Simulation summary

r²SCAN+rVV10 run on α-cristobalite SiO2 (101) with silanol number α_OH = 4.9 nm⁻² (single silanols), O atom (in HORu; bonded to H and Ru; accepting an H bond from O) of the adsorbed product of the step O-Ru(C5H5)* + H2O + H2O → O-Ru(OH)* + CpH + H2O (earlier: RuCp2 binds at O-H and loses Cp as CpH), adsorbed at a surface density of 0.61 × 10¹⁴ per cm² (remark: the product may have lower forms) finished: internuclear distance of the oxygen-hydrogen bond = 0.96 Å, internuclear distance of the oxygen-ruthenium bond = 1.95 Å, accepted H-bond length (H···acceptor, O donor) = 1.74 Å, perpendicular height above the outermost heavy atom of the adsorbate-free substrate = 1.5 Å
r²SCAN+rVV10 run on hydroxylated monoclinic ZrO2(-111), with 4.5 bridging OH per nm², O atom (in C3H9NOZr; bonded to H and Zr, and to Zr of the surface) of the adsorbed product of the step (O)2Zr(NEtMe)2* + H2O → (O)2Zr(NEtMe)(OH)* + HNEtMe (earlier: Zr(NEtMe)4 binds at O-H and loses NEtMe as HNEtMe, then the grafted group loses NEtMe as HNEtMe to another O-H), coverage 0.75 per nm² (remark: the product may have lower forms) finished: internuclear distance of the oxygen-hydrogen bond = 0.96 Å, internuclear distance of the oxygen-zirconium bond = 2.26 Å, adsorbate–substrate bond distance d(O–Zr) = 2.21 Å, perpendicular height above the outermost heavy atom of the adsorbate-free substrate = 0.9 Å
r²SCAN+rVV10 run on hydroxylated monoclinic HfO2(-111) surface (2.3 terminal OH/nm², 2.3 bridging OH/nm²), surface O atom (bonded to H and Hf, and to Si of the adsorbate; donating an H bond to O; 0.1 Å below the adsorbate-free surface's top heavy atom) beside intact adsorbed SiBr4, adsorbed at a surface density of 0.76 × 10¹⁴ per cm² (remark: partly dissociated, with a bond stretched by over 18%; at best metastable, as a reacted form is lower) finished: internuclear distance of the oxygen-hydrogen bond = 0.97 Å, internuclear distance of the oxygen-hafnium bond = 2.36 Å, length of the O-Si bond to the adsorbed species = 1.71 Å, H···acceptor distance of the hydrogen bond donated to O = 2.04 Å
r²SCAN+rVV10 run on β-Si3N4(0001) slab terminated by 6.0 NH2 and 6.0 NH per square nanometer of surface, O atom (in a molecule with no bond to the surface; bonded to H and C; donating an H bond to O) of intact adsorbed 2,2,6,6-tetramethyl-3,5-heptanedione (enol), adsorbed at a surface density of 0.67 × 10¹⁴ per cm² finished: internuclear distance of the oxygen-hydrogen bond = 1.03 Å, internuclear distance of the oxygen-carbon bond = 1.32 Å, H···acceptor distance of the hydrogen bond donated to O = 1.48 Å, perpendicular height above the outermost heavy atom of the adsorbate-free substrate = 3.1 Å